DFT results

crystal & case & method & remark & initial-state ΔBE(In 1s) vs. the In mean in the defect-free film [eV] & initial-state In 1s core-level binding energy shift relative to the same atom in the defect-free structure [eV] \\
\hline
amorphous-phase InGaZnO4 & In atom (bonded to 6 O; to 5 O without the defect; 2.65 Å from the defect) at an O vacancy holding two H (charge +2; as one H on metal and a hydroxyl; the missing O was bonded to 2 Ga and 1 Zn; nearest metals Ga at 1.8 Å, Ga at 1.9 Å, Zn at 2.5 Å, Zn at 3.9 Å and Ga at 3.9 Å) & DFT (r2SCAN) & not checked against measurements; a learned potential made the glass; without the cell's charged background, about 0.2 eV higher per unit of positive charge; with the core hole its sign may differ & 0.22 & 0.14 \\